non-crystalline W45Si30C25, melted and then quenched by GGA-PBEsol (remark: some light atoms bonded to each other; not fully relaxed; a learned potential made the glass) → shortest distance from C to the nearest C 1.42 Å, shortest distance from C to the nearest Si 1.82 Å, shortest distance from C to the nearest W 1.97 Å, shortest distance from Si to the nearest Si 2.30 Å, shortest distance from Si to the nearest W 2.37 Å, shortest distance from W to the nearest W 2.55 Å